Compound & Symmetry & Method & min. optical phonon freq. at Γ (imag. as negative) [cm^-1] \\
\hline
Ba$_2$TiNbO$_6$ & P4/mmm, tetragonal & SevenNet-0 (machine-learned potential) & -139.4 \\
TlCdLaMoO6 & F-43m & PET-OMat-S (machine-learned potential) & -235.6 \\